Computed values

[MACE-MPA-0 (machine-learned potential)] VW3S6Se2 [Imm2], P replacing S (next to 3 W), substituted fraction x = 1/12 (remark: doubtful: it includes the strain energy of another functional's geometry): substitution energy = 1.27 eV
[r2SCAN+rVV10] cubic Hf3N4 [I-43d], Cu replacing Hf, substituted fraction x = 1/12: substitution energy = 7.97 eV
[r²SCAN] Al9WNbTa [Fmm2], Zn replacing Al (next to 8 Al, 2 Nb, 1 Ta and 1 W), substituted fraction x = 1/27: substitution energy = -0.14 eV
[HSE] CuZnBi, Ge substituting for Bi in a sheet, 1 in 8 (remark: doubtful: it includes the strain energy of another functional's geometry): substitution energy = 0.81 eV
[BEEF-vdW] Ti2Pd9Al [P4/mmm], Zn substituting for Al, 1 in 4: substitution energy = 0.95 eV
[r²SCAN] rock-salt TaC, Rh replacing Ta, substituted fraction x = 1/16 (remark: doubtful): substitution energy = 4.03 eV
[r2SCAN+rVV10] ZnPd2Y3 [P4/mmm], Co replacing Pd, substituted fraction x = 1/8: substitution energy = 1.94 eV
[GGA-PBEsol] AlPdCaSi2 [I-4m2], Ga replacing Si, substituted fraction x = 1/18: substitution energy = 0.03 eV
[rVV10] Bi5SbSe2Te7 [P1], Br replacing Se (next to 6 Bi), substituted fraction x = 1/4 (remark: doubtful): substitution energy = -0.37 eV
[HSE] SrGaAlS4 [P4/nbm], Hg substituting for Al, 1 in 4 (remark: doubtful: it includes the strain energy of another functional's geometry): substitution energy = 5.02 eV
[r2SCAN+SOC] Pd3Se2 [Cmcm], Cl replacing Se (8-fold site), substituted fraction x = 1/12 (remark: doubtful: it includes the strain energy of another functional's geometry): substitution energy = 0.19 eV
[r2SCAN+rVV10] SrMnF6 [R-3m], Cl substituting for F, 1 in 24: substitution energy = 2.85 eV
[r²SCAN] HfZr2TiN4 [P4mm], W substituting for Zr (site 1 of 2), 1 in 8: substitution energy = 3.81 eV
[GGA-PBEsol] CaNi6As4 [P-6m2], Cu substituting for Ni (11-fold site), 1 in 18: substitution energy = 0.66 eV
[GGA-PBEsol] In2NbTa2S6 [C2], Te replacing S, substituted fraction x = 1/18: substitution energy = 1.46 eV
[WC] VNbTa2N4 [P-6m2], Mn replacing vanadium, substituted fraction x = 1/4 (remark: doubtful: it includes the strain energy of another functional's geometry): substitution energy = 2.45 eV
[GGA-PBEsol] Cu3PtLa2 [Fmmm], Ag replacing Pt, substituted fraction x = 1/6: substitution energy = 1.48 eV
[r²SCAN] Ca2PdCuP2 [P-6m2], Ag substituting for Pd, 1 in 4: substitution energy = 0.95 eV
[PET-OMat-S (machine-learned potential)] Ga2AlB2P5 [Cm], Ge substituting for Ga (site 2 of 2), 1 in 10: substitution energy = 0.95 eV
[PET-OMat-S (machine-learned potential)] Ba2YPd3Sb4 [C222], Pb substituting for Sb (site 2 of 3), 1 in 12: substitution energy = 0.60 eV
[PBEsol+D3] Ag3AuSe2 [R32], Pb substituting for Ag, 1 in 12 (remark: doubtful: it includes the strain energy of another functional's geometry): substitution energy = 0.24 eV
[PET-OMat-S (machine-learned potential)] AlLaGe [P6_3/mmc], In replacing Al, substituted fraction x = 1/12: substitution energy = 0.48 eV
[GGA-PBEsol] PdNiGe [P4/nmm], Pb substituting for Ni, 1 in 8: substitution energy = 4.38 eV
[PBEsol+D3] Ga4N2PAs [Amm2], Si replacing As, substituted fraction x = 1/6 (remark: doubtful: it includes the strain energy of another functional's geometry): substitution energy = 1.14 eV